DFT results

Calculations on hexagonal CaLa2Zn6 intermetallic (space group P6/mmm, hexagonal) with r²SCAN yield a volume of 22.4 Å³/atom.